Computed values

HfZrO4 [Pc], F on O's site next to interstitial H, on the O site with 1 Hf + 2 Zr neighbours at a mean 2.11 Å, net spin 0 μB at charge 0 and 1 μB at charge -1
functional: HSE06
remark: one charge is never the lowest (negative U); the host also self-traps holes; such values missed their lab check
emission width at 0 K (hole capture at charge -1): 0.45 eV

monoclinic zirconium oxide [P21/c], vanadium at the zirconium position, M_tot = 0 μ_B at q = +1, M_tot = 1 μ_B at q = 0
functional: DD-r²SCAN
remark: the host also self-traps holes; such values missed their lab check
emission width at 0 K (hole capture at charge 0): 0.48 eV